Formula & Case & Method & Permanent dipole moment [D] \\
\hline
gaseous HfCl3(SMe) & name: trichloro(methanethiolato)hafnium & ωB97M-V without VV10//ωB97X-D3(BJ) & 2.04 \\